DFT results

At the DFT-r2SCAN level, an In atom (bonded to 5 O; to 6 O without the defect; 2.17 Å from the defect) at an O vacancy holding one H (charge -1; as H on metal; the missing O was bonded to 3 In and 1 Ga; nearest metals In at 1.6 Å, In at 1.8 Å, In at 2.2 Å, Zn at 3.5 Å and Ga at 3.6 Å) in amorphous form of InGaZnO₄ (remark: such values missed their lab check, which had only other elements; a learned potential made the glass; metals trap two of the electrons, and in HSE06 such forms are almost never as stable as charge +1) shows a nuclear quadrupole interaction constant C_Q(¹¹⁵In) of -154 MHz and an electric-field-gradient (EFG) asymmetry η of 0.20.
According to r2SCAN+rVV10, SiMe3(OMe) adsorbed on amorphous SiO2 with 4.1 F per nm² (non-dissociative adsorption, θ = 0.69 nm⁻²) (remark: not checked against measurements; one small patch, and a learned potential made the glass; the surface is metastable, as it has a lower form) has an adsorption energy E_ads (negative = exothermic) of -0.68 eV.